Computed values

Calculations on the Sc2ZrIn (100) surface (space group I4/mmm) (8.8 Å slab) with HSE06 yield a near-Fermi-level density of states (DOS, window half-width ≈ 0.2 eV) of 1.258 states/eV per atom. With r2SCAN+rVV10, we obtain for trilayer nickelate La438 (remark: doubtful) a near-Fermi-level density of states (DOS, window half-width ≈ 0.4 eV) of 0.193 states/eV per atom. Calculations on barium on the cesium site (site 2 of 2) in CsFeF4 (space group P4/nmm) (1 out of 4) with PBEsol (remark: not the ground state; doubtful: two programs disagree under PBEsol) yield a substitution energy E_sub of -3.41 eV. With SevenNet-l3i5 (machine-learned potential), we obtain for a neutral S vacancy in Pd3NiS4 (space group P42/m) (32-atom cell, from the pure elements) a formation energy E_f of 2.00 eV.